DFT results

hybrid DFT (HSE06) gives O interstitial near the amorphous Hf<sub>0.5</sub>Zr<sub>0.5</sub>O<sub>2</sub>/amorphous SiO<sub>2</sub> interface (4.0 Å into amorphous Hf<sub>0.5</sub>Zr<sub>0.5</sub>O<sub>2</sub> from interface 1, bonded to 3 Hf + 1 O at charge +2 and to 1 Hf + 1 Si at charge -2) (remark: one site in one model; the glass itself may hold the carrier; includes a wider rearrangement of the stack; the defect moves or rebonds away from this site; not converged with the cell's size; this method missed its lab check) a transition level above valence band of amorphous Hf0.5Zr0.5O2 (+2/0) of 0.40 eV, a transition level below conduction band of amorphous Hf0.5Zr0.5O2 (+2/0) of 4.91 eV, a transition level above valence band of amorphous SiO2 (+2/0) of 1.16 eV and a transition level below conduction band of amorphous SiO2 (+2/0) of 6.32 eV.